Calculated properties

When intermetallic FeCo4Ni7 (space group P-1) is calculated with r2SCAN meta-GGA, the atomic volume is 11 Å^3/atom.